Simulation summary

[HSE06 on r²SCAN+rVV10 geometries] CuInP2S6-type CuSbP2S6 monolayer, nonpolar reference, at the polar phase's lattice (remark: not checked against measurements): E − E_polar = 236.70 meV per 10-atom cell